Calculated properties

| crystal | space group | functional | remark | result |
|---|---|---|---|---|
| Zn2InSb2 | No. 164 | r²SCAN+rVV10 | elastically unstable | elastic constant (C11) 77.3 GPa; elastic constant (C12) 49.4 GPa; elastic constant (C13) 32.8 GPa; elastic constant (C33) 76.3 GPa; elastic constant (C44) 0.2 GPa; elastic constant (C14) -6.7 GPa |
| BaMnFeF7 | No. 15 | r²SCAN+U | - | elastic constant (C44) 23.9 GPa; elastic constant (C55) 26.6 GPa; elastic constant (C66) 24.1 GPa; elastic constant (C15) -6.0 GPa; elastic constant (C25) 0.0 GPa; elastic constant (C35) 3.6 GPa |
| Ca2Pd3AgSb4 | No. 115 | r2SCAN meta-GGA | - | elastic constant (C11) 92.0 GPa; elastic constant (C12) 66.7 GPa; elastic constant (C13) 72.9 GPa; elastic constant (C33) 120 GPa; elastic constant (C44) 15.0 GPa; elastic constant (C66) 21.3 GPa |
| ordered SnTe0.5S1.5 | No. 12 | r²SCAN+rVV10 | - | elastic constant (C11) 24.9 GPa; elastic constant (C12) 12.1 GPa; elastic constant (C13) 12.5 GPa; elastic constant (C22) 114 GPa; elastic constant (C23) 31.4 GPa; elastic constant (C33) 113 GPa |
| MgInGaS4 | No. 74 | r2SCAN meta-GGA | - | elastic constant (C11) 134 GPa; elastic constant (C12) 38.7 GPa; elastic constant (C13) 62.4 GPa; elastic constant (C22) 144 GPa; elastic constant (C23) 64.2 GPa; elastic constant (C33) 115 GPa |
| Sr3Lu4O9 | No. 146 | r2SCAN meta-GGA | - | elastic constant (C11) 221 GPa; elastic constant (C12) 103 GPa; elastic constant (C13) 62.8 GPa; elastic constant (C33) 245 GPa; elastic constant (C44) 43.7 GPa; elastic constant (C14) 0.7 GPa |
| La3Cu2Zn9 | Immm | r2SCAN meta-GGA | - | elastic constant (C44) 25.4 GPa; elastic constant (C55) 21.9 GPa; elastic constant (C66) 41.8 GPa |
| cubic tricopper arsenide | - | r2SCAN meta-GGA | - | elastic constant (C11) 158 GPa; elastic constant (C12) 90.5 GPa; elastic constant (C44) 48.7 GPa |
| InNb6S8 | No. 147 | r2SCAN meta-GGA | - | elastic constant (C15) -0.3 GPa |
| TmPdSn | No. 189 | r2SCAN meta-GGA | - | elastic constant (C11) 174 GPa; elastic constant (C12) 68.6 GPa; elastic constant (C13) 90.0 GPa; elastic constant (C33) 130 GPa; elastic constant (C44) 61.5 GPa |
| Mg2Ir3Ge2 | No. 166 | r2SCAN meta-GGA | - | elastic constant (C11) 282 GPa; elastic constant (C12) 164 GPa; elastic constant (C13) 85.8 GPa; elastic constant (C33) 198 GPa; elastic constant (C44) 67.4 GPa; elastic constant (C14) 31.4 GPa |
| La5Sc2Mg | No. 107 | r2SCAN meta-GGA | - | elastic constant (C11) 56.4 GPa; elastic constant (C12) 13.0 GPa; elastic constant (C13) 27.8 GPa; elastic constant (C33) 35.8 GPa; elastic constant (C44) 26.0 GPa; elastic constant (C66) 12.6 GPa |
| Y2ZrPt2 | P4/mbm | r2SCAN meta-GGA | - | elastic constant (C11) 154 GPa; elastic constant (C12) 106 GPa; elastic constant (C13) 89.5 GPa; elastic constant (C33) 132 GPa; elastic constant (C44) 38.5 GPa; elastic constant (C66) 34.0 GPa |
| MoPt2GeSi2 | No. 26 | r2SCAN meta-GGA | - | elastic constant (C11) 309 GPa; elastic constant (C12) 150 GPa; elastic constant (C13) 138 GPa; elastic constant (C22) 330 GPa; elastic constant (C23) 105 GPa; elastic constant (C33) 333 GPa |
| Mg2Pd3Au2 | No. 12 | r2SCAN meta-GGA | - | elastic constant (C44) 60.1 GPa; elastic constant (C55) 37.7 GPa; elastic constant (C66) 60.0 GPa; elastic constant (C15) -19.5 GPa; elastic constant (C25) 0.3 GPa; elastic constant (C35) 12.9 GPa |
| CsSb2Se4 | No. 2 | r²SCAN+rVV10 | - | elastic constant (C45) -2.7 GPa; elastic constant (C46) 4.1 GPa; elastic constant (C56) -2.7 GPa |